At the r²SCAN level, GaAg [P-6m2] shows an ε_2 at 3 eV excluding the intraband (Drude) term of 9.1 and an ε_2 at 5 eV excluding the intraband (Drude) term of 3.0.
At the r²SCAN level, Zn8PdCa3 [R-3m] shows an ε_2 at 0.5 eV excluding the intraband (Drude) term of 138, an ε_2 at 0.75 eV excluding the intraband (Drude) term of 65, an ε_2 at 1 eV excluding the intraband (Drude) term of 37, an ε_2 at 1.25 eV excluding the intraband (Drude) term of 24, an ε_2 at 1.5 eV excluding the intraband (Drude) term of 20 and an ε_2 at 2 eV excluding the intraband (Drude) term of 17.
According to r²SCAN, SnTl3Ca4 [P4/mmm] has an ε_2 at 3 eV excluding the intraband (Drude) term of 7.5 and an ε_2 at 5 eV excluding the intraband (Drude) term of 5.6.
At the r²SCAN level, IrLuRa2O6 [Fm-3m] shows an ε_2 at 0.5 eV excluding the intraband (Drude) term of 3.0, an ε_2 at 0.75 eV excluding the intraband (Drude) term of 0.40, an ε_2 at 1 eV excluding the intraband (Drude) term of 0.06, an ε_2 at 1.25 eV excluding the intraband (Drude) term of 0.00, an ε_2 at 1.5 eV excluding the intraband (Drude) term of 0.00 and an ε_2 at 2 eV excluding the intraband (Drude) term of 1.7.
At the r²SCAN level, AlZnMg [Pnma] shows an ε_2 at 3 eV excluding the intraband (Drude) term of 13 and an ε_2 at 5 eV excluding the intraband (Drude) term of 2.3.
According to r²SCAN, Bi2CaTeO8 [Cmmm] has an ε_2 at 0.5 eV excluding the intraband (Drude) term of 8.2, an ε_2 at 0.75 eV excluding the intraband (Drude) term of 12, an ε_2 at 1 eV excluding the intraband (Drude) term of 3.7, an ε_2 at 1.25 eV excluding the intraband (Drude) term of 0.65, an ε_2 at 1.5 eV excluding the intraband (Drude) term of 0.16 and an ε_2 at 2 eV excluding the intraband (Drude) term of 1.4.
At the r2SCAN+rVV10 level, PdCuTe4 [P2/m] shows an ε_2 at 0.5 eV excluding the intraband (Drude) term of 44, an ε_2 at 0.75 eV excluding the intraband (Drude) term of 46, an ε_2 at 1 eV excluding the intraband (Drude) term of 40, an ε_2 at 1.25 eV excluding the intraband (Drude) term of 27, an ε_2 at 1.5 eV excluding the intraband (Drude) term of 19 and an ε_2 at 2 eV excluding the intraband (Drude) term of 16.
According to r²SCAN, Co5Fe [Cmmm] has an ε_2 at 0.5 eV excluding the intraband (Drude) term of 56, an ε_2 at 0.75 eV excluding the intraband (Drude) term of 36, an ε_2 at 1 eV excluding the intraband (Drude) term of 25, an ε_2 at 1.25 eV excluding the intraband (Drude) term of 23, an ε_2 at 1.5 eV excluding the intraband (Drude) term of 23 and an ε_2 at 2 eV excluding the intraband (Drude) term of 23.